{"formula": "Rh2CoSn(100) surface", "sg": "I4/mmm", "case": "6.0-Å-thick slab", "xc": "PBEsol+DMFT", "largest persistent d-electron local moment in the paramagnet [μ_B]": 1.855, "maximum equal-time d-shell moment [μ_B]": 2.000}
{"formula": "Cd5ZnS3Se3", "sg": "Pm", "case": "neutral Cd-site vacancy (V_Cd) (site 4 of 5), 24-atom host supercell", "xc": "r²SCAN", "average outward displacement of the defect's nearest neighbors [angstrom]": -0.077, "maximum host-atom displacement [angstrom]": 0.159}
{"formula": "YNbAsO", "sg": "P4/nmm", "case": "neutral As-site vacancy (V_As), pure-element reservoirs, 32-atom supercell", "xc": "GGA-PBEsol", "defect formation enthalpy ΔHf [eV]": 2.99}
{"formula": "Sc4ZrN4", "sg": "I4/m", "xc": "PET-MAD-S 1.6 (machine-learned potential)", "frequency of the lowest Γ-point optical mode (negative values denote imaginary frequencies) [cm^-1]": 211.4}
{"formula": "AcMoGeO6", "sg": "P312", "xc": "GGA-PBEsol", "unit-cell parameter a [angstrom]": 5.170, "c-axis length [angstrom]": 5.265}
{"formula": "Ti3Pt2NiSi3(11-20) surface", "sg": "P3m1", "case": "6.1-Å-thick slab", "xc": "r²SCAN", "theoretical energy band gap [eV]": 0.00}
{"formula": "Co3Cu2Al2(11-20) surface", "sg": "R3m", "case": "5.2-Å-thick slab", "xc": "r²SCAN", "average nearest-neighbor distance [angstrom]": 2.383, "slab thickness between the outermost nuclei [angstrom]": 4.437, "separation of the closest pair of atoms [angstrom]": 2.269}
{"formula": "CdIn2O4", "sg": "I41/amd", "case": "Ta substituting for In, 1 in 8", "xc": "r2SCAN+D3(BJ)", "remark": "doubtful", "ΔE_sub [eV]": -1.56}
{"formula": "ordered InSe0.5S0.5", "sg": "P1", "xc": "r2SCAN+D3(BJ)", "enthalpy of mixing ΔH_mix from the C2/m end members InSe and InS [meV/atom]": 5.766}
{"formula": "In4Al2P3As3", "sg": "P3m1", "case": "Pb substitutional on Al (Pb_Al) (site 1 of 2), 1 of 8 replaced", "xc": "AM05", "remark": "doubtful: the moment doesn't fit the electron count, so bands are partly filled on this k-mesh", "total spin magnetic moment of the cell [μ_B]": 0.556, "maximum spin magnetic moment on a single atom [μ_B]": 0.075}
{"formula": "SrZn", "case": "(001) surface slab, thickness ≈ 12 Å, Si substituted for the outermost Zn", "xc": "HSE", "theoretical energy band gap [eV]": 0.00}
{"formula": "Cs2Li2TiO4", "sg": "P-1", "case": "neutral Li vacancy (4-fold site), 36-atom cell, from the pure elements", "xc": "r2SCAN+D3(BJ)-ATM", "remark": "doubtful: it includes the strain energy of another functional's geometry", "defect formation enthalpy ΔHf [eV]": 4.65}
{"formula": "Pb10Mg2Te3Se6S3", "sg": "I4/mmm", "xc": "GW (G₀W₀@r2SCAN)", "theoretical energy band gap [eV]": 0.59}
{"formula": "RuRh2Pt6(010) surface", "sg": "C2/m", "case": "5.8-Å-thick slab", "xc": "optPBE-vdW", "remark": "doubtful: it includes the strain energy of another functional's geometry", "γ_surf [J m-2]": 2.19}
{"formula": "ordered In1.5Ga0.5ScP3", "sg": "C222", "xc": "MS0", "reciprocal of the direction-averaged inverse hole effective mass [m_e]": 0.585}
{"formula": "PdSe2", "sg": "Pa-3", "case": "Na substitutional on Pd (Na_Pd), 1 of 8 replaced", "xc": "r²SCAN", "DOS within ~0.4 eV of EF [states/eV per atom]": 0.521}
{"formula": "Ga5N4P", "sg": "R3m", "case": "neutral interstitial Ga (Ga_i), pure-element reservoirs, 30-atom supercell", "xc": "HSE", "remark": "doubtful: it includes the strain energy of another functional's geometry", "defect formation enthalpy ΔHf [eV]": 4.68}
{"formula": "MgZnIn(11-20) surface", "sg": "P-6m2", "case": "9.3-Å-thick slab", "xc": "HSE", "remark": "doubtful: it includes the strain energy of another functional's geometry", "γ_surf [J m-2]": 0.59}
{"formula": "Ba5Mg4In4(101) surface", "sg": "C2/m", "case": "4.7-Å-thick slab", "xc": "r²SCAN", "DOS within ~0.2 eV of EF [states/eV per atom]": 0.882}
{"formula": "ordered Ga0.25Al0.75P0.25As0.75", "sg": "P3m1", "case": "neutral Al-site vacancy (V_Al) (next to 4 As), 32-atom host supercell", "xc": "r²SCAN", "remark": "doubtful: the moment doesn't fit the electron count, so bands are partly filled on this k-mesh", "total spin magnetic moment of the cell [μ_B]": 1.111, "maximum spin magnetic moment on a single atom [μ_B]": 0.273}
{"formula": "ordered Sn0.5Ge0.5SSe", "sg": "P3m1", "case": "neutral antisite Se on the S sublattice (Se_S) (next to 3 Ge), 24-atom host supercell", "xc": "GW (G₀W₀@r2SCAN)", "theoretical largest spacing between adjacent energy levels near the Fermi level [eV]": 0.832, "theoretical gap between the highest occupied and lowest unoccupied levels [eV]": 0.832}
{"formula": "lithium azide (LiN3)", "sg": "C2/m", "case": "(010) slab, 9.9-Å-thick slab", "xc": "PBEsol+D3(BJ)", "ionization potential [eV]": 5.83}
{"formula": "cubic Laves phase NbCo2", "case": "Li substitutional on Nb (Li_Nb), 1 of 8 replaced", "xc": "GGA-PBEsol", "unit-cell parameter a [angstrom]": 6.625, "mean dopant-site bond length (CN = 16) [angstrom]": 2.755, "relative change in volume per atom [%]": -1.164}
{"formula": "Al5PSb4", "sg": "I-4", "xc": "HSE", "theoretical Eg^dir [eV]": 2.135, "reciprocal of the direction-averaged inverse hole effective mass [m_e]": 0.258}